First-principles data

We ran DFT (PBEsol) on a neutral In-on-As antisite (site 4 of 8) in In3AlAs4 in Cm (48-atom cell, from the pure elements) (remark: doubtful: it relaxed to a cell whose proportions differ from the given one's by over 8%) and found that its formation energy is 2.05 eV.

We ran PET-MAD-S 1.6 (machine-learned potential) on Vac_Te (q = 0) in MoCu3Te4 in #215 (32 atoms per supercell, pure elements as reference) and found that its formation energy is 3.55 eV.

When Vac_Mo (q = 0) (site 1 of 3) in Ta4WMo5 in #123 (40 atoms per supercell, pure elements as reference) is calculated with DFT (PBEsol), the formation energy is 3.50 eV.

When Al_V (q = 0) in V2CuAl in #123 (32 atoms per supercell, pure elements as reference) is calculated with DFT (r2SCAN), the formation energy is -0.06 eV.

We ran rev-vdW-DF2 on Vac_Ge (q = 0) (4-fold site) in Sr2Au4Ge3As in #115 (30 atoms per supercell, pure elements as reference) (remark: doubtful: it includes the strain energy of another functional's geometry) and found that its formation energy is 0.34 eV.

We ran DFT (PBEsol) on a neutral Y-on-Ir antisite in Y2Ir3Ga in P63/mmc (36-atom cell, from the pure elements) and found that its formation energy is 2.22 eV.

When Ta_Co (q = 0) (site 3 of 3) in TaMoCo4 in #12 (36 atoms per supercell, pure elements as reference) is calculated with r2SCAN+rVV10 (remark: doubtful: it includes the strain energy of another functional's geometry), the formation energy is 0.12 eV.

When a neutral Zr vacancy (next to 3 C and 3 N) in Hf3Zr2C2N3 in Cm (30-atom cell, from the pure elements) is calculated with DFT (PBEsol), the formation energy is 5.69 eV.